{"formula": "ZnMgSiO4", "sg": "Imma", "xc": "DFT-PBEsol", "average electron effective mass [m_e]": 0.34}
{"formula": "RbKMgSnTe4", "sg": "I222", "xc": "DFT-r2SCAN", "average electron effective mass [m_e]": 0.42}